{"formula": "Co3Ag3Sn2", "sg": "Pmm2", "case": "+2% (100) biaxial strain, out-of-plane dimension fixed", "xc": "PET-OMat-S (machine-learned potential)", "energy relative to the unstrained cell [meV/atom]": 6.015, "mean in-plane stress, positive in tension [GPa]": 2.824}
{"formula": "GeBi2Te4", "sg": "R3m", "case": "+1.5% biaxial strain parallel to (0001)", "xc": "rVV10", "energy relative to the unstrained cell [meV/atom]": 2.910, "mean in-plane stress, positive in tension [GPa]": 0.893}
{"formula": "germanium(II) fluoride (GeF2)", "sg": "Pnma", "case": "+1.5% biaxial strain parallel to (010)", "xc": "DFT (LDA)", "energy relative to the unstrained cell [meV/atom]": 0.872, "mean in-plane stress, positive in tension [GPa]": 0.603}
{"formula": "α-berlinite (aluminium orthophosphate)", "case": "applied [1-100]–[11-20] shear of +2.4%", "xc": "DFT-PBE", "energy relative to the unstrained cell [meV/atom]": 0.812, "shear stress [GPa]": 0.757}
{"formula": "alpha-quartz SiO2", "sg": "P3121", "case": "+2.25% biaxial strain in the (0001) plane", "xc": "DFT-PBEsol", "energy relative to the unstrained cell [meV/atom]": 2.154, "mean in-plane stress, positive in tension [GPa]": 1.547}
{"formula": "In4SeS3", "sg": "Pm", "case": "+3.6% shear strain between [001] and [010]", "xc": "PET-OMat-S+D3(BJ) (machine-learned potential)", "energy relative to the unstrained cell [meV/atom]": 1.600, "shear stress [GPa]": 0.612}
{"formula": "LaYAl2O6", "sg": "R32", "case": "+1.2% biaxial strain parallel to (0001)", "xc": "MACE-MPA-0 (machine-learned potential)", "energy relative to the unstrained cell [meV/atom]": 4.236, "mean in-plane stress, positive in tension [GPa]": 5.163}
{"formula": "HfZr2TiO8", "sg": "Pm", "case": "+1.2% biaxial strain parallel to (001)", "xc": "PET-MAD-S 1.6 (machine-learned potential)", "energy relative to the unstrained cell [meV/atom]": 2.151, "mean in-plane stress, positive in tension [GPa]": 2.519}
{"formula": "germanium(II) selenide (GeSe)", "case": "free-standing 2D crystal, biaxial in-plane strain ε = +3%", "xc": "PET-OMat-S (machine-learned potential)", "energy relative to the unstrained cell [meV/atom]": 10.48, "mean in-plane stress, positive in tension [N/m]": 1.187}
{"formula": "Ga3TeS2", "case": "sheet, +3% uniaxial strain in its plane, at right angles to a shortest lattice vector", "xc": "DFT-PBE", "energy relative to the unstrained cell [meV/atom]": 5.381, "uniaxial stress, positive in tension [N/m]": 1.874}
{"formula": "Hf4CN2", "sg": "I-4m2", "case": "-0.75% uniaxial strain parallel to [110]", "xc": "PET-OMat-S (machine-learned potential)", "energy relative to the unstrained cell [meV/atom]": 0.784, "uniaxial stress, positive in tension [GPa]": -2.490}
{"formula": "Ti4AlN3", "sg": "P6_3/mmc", "case": "-0.8% biaxial strain parallel to (0001)", "xc": "GFN1-xTB (tight binding)", "energy relative to the unstrained cell [meV/atom]": 1.488, "mean in-plane stress, positive in tension [GPa]": -3.053}
{"formula": "Cd5ZnS6", "sg": "R3", "case": "-1% biaxial strain parallel to (0001)", "xc": "MACE-MPA-0 (machine-learned potential)", "energy relative to the unstrained cell [meV/atom]": 1.496, "mean in-plane stress, positive in tension [GPa]": -0.963}
{"formula": "Sn2GeSi3N8", "sg": "Pm", "case": "+2.4% biaxial strain in the (001) plane", "xc": "SevenNet-l3i5 (machine-learned potential)", "energy relative to the unstrained cell [meV/atom]": 11.34, "mean in-plane stress, positive in tension [GPa]": 5.768}
{"formula": "TiCu", "sg": "P4/nmm", "case": "-3% biaxial strain parallel to (001)", "xc": "EAM (force field)", "energy relative to the unstrained cell [meV/atom]": 6.049, "mean in-plane stress, positive in tension [GPa]": -2.002}
{"formula": "Sc3InAlN5", "sg": "I4mm", "case": "+2% biaxial strain in the (110) plane", "xc": "DFT-PBEsol", "energy relative to the unstrained cell [meV/atom]": 10.01, "mean in-plane stress, positive in tension [GPa]": 7.122}
{"formula": "Ag2ZnSiSe4", "sg": "I-4", "case": "-1% uniaxial strain along [100]", "xc": "DFT-PBE", "energy relative to the unstrained cell [meV/atom]": 0.274, "uniaxial stress, positive in tension [GPa]": -0.341}
{"formula": "MgZn3O4", "sg": "I-42m", "case": "-3% biaxial strain in the (100) plane", "xc": "DFT-PBE", "energy relative to the unstrained cell [meV/atom]": 7.619, "mean in-plane stress, positive in tension [GPa]": -3.446}
{"formula": "Zn3InAlO6", "sg": "R3m", "case": "-3.6% uniaxial strain along [1-100], other dimensions held", "xc": "DFT-PBEsol", "energy relative to the unstrained cell [meV/atom]": 11.82, "uniaxial stress, positive in tension [GPa]": -8.871}
{"formula": "ZrTiN2", "sg": "P-6m2", "case": "+1.5% biaxial strain parallel to (0001)", "xc": "PET-OMAD-S (machine-learned potential)", "energy relative to the unstrained cell [meV/atom]": 7.950, "mean in-plane stress, positive in tension [GPa]": 7.883}
{"formula": "zincblende SiGe", "sg": "F-43m", "case": "applied [110]–[001] shear of +2.25%", "xc": "GFN1-xTB (tight binding)", "energy relative to the unstrained cell [meV/atom]": 1.837, "shear stress [GPa]": 1.092}
{"formula": "YFe3", "sg": "R-3m", "case": "+2% biaxial strain in the (0001) plane", "xc": "PET-OMat-S (machine-learned potential)", "energy relative to the unstrained cell [meV/atom]": 6.061, "mean in-plane stress, positive in tension [GPa]": 3.197}
{"formula": "MgZn6O7", "sg": "R3m", "case": "+2% biaxial strain parallel to (0001)", "xc": "rigid-ion Morse (force field)", "energy relative to the unstrained cell [meV/atom]": 7.139, "mean in-plane stress, positive in tension [GPa]": 4.791}
{"formula": "Cd3HgTe4", "sg": "P-43m", "case": "+2% (001) biaxial strain, out-of-plane dimension fixed", "xc": "BLYP", "energy relative to the unstrained cell [meV/atom]": 6.205, "mean in-plane stress, positive in tension [GPa]": 1.156}